Formula, Symmetry, System, Method, Remark, Log10 of the vacancies per host atom needed to trap half of the S (100 °C), Log10 of the vacancies per host atom needed to trap half of the S (400 °C), Log10 of the vacancies per host atom needed to trap half of the S (800 °C)
rhodium silicide (RhSi), "Pnma, #62", one S atom captured by the Si monovacancy, r²SCAN+rVV10 on rescaled r²SCAN geometries, not checked against measurements, -76.0, -42.5, -27.0